Within LAK on r2SCAN geometries, an O atom (bonded to 2 In and 1 Ga; 3.45 Å from the defect) at an O vacancy holding one H (charge +1; as H on metal; the missing O was bonded to 2 In and 1 Ga; nearest metals Ga at 2.0 Å, In at 2.1 Å, In at 2.7 Å, Ga at 3.0 Å and Zn at 3.3 Å) in low-density a-InGaZnO4 (ρ = 5.53 g/cm³) (remark: such values missed their lab check; a learned potential made the glass) is found to have an oxygen-17 quadrupolar coupling C_Q of 4.78 MHz.